Simulation summary

compound; system; method; remark; result
hydroxylated m-HfO2(-111) with 2.3 terminal and 2.3 bridging OH groups per nm²; band of the symmetric C-H stretch of CH3 bonded to In (2 modes per cell) at the reacting site after the step O-H* + InMe3 → O-InMe2* + CH4, cell area 1.3 nm²; r2SCAN+rVV10; "noisy force constants; the product may have lower forms"; k∥ (Cartesian, interatomic, along the bond) 30.2 eV/Å²
amorphous InGaZnO4 slab bearing 6.9 OH per square nanometer of surface; "band of the Zn-O stretch of O bonded to two Ga and two Zn (mixed with the Zn-C stretch of CH2 bonded to C and Zn; one mode per cell) at the reacting site after the step O-H* + ZnEt2 → O-ZnEt* + C2H6, cell area 1.2 nm²"; r2SCAN+rVV10; "one small patch, and a learned potential made the glass; noisy force constants; the product may have lower forms"; "k∥ (Cartesian, interatomic, along the bond) 8.3 eV/Å²; fraction of the band's vibrational character from the assigned motion 25 %"